Simulation summary

Formula	Space group	System	Functional	Remark	Electron affinity [eV]
C2N2H5Cl	Cmc21	atomically thin sheet, 1-layer slab	HISS	doubtful	1.61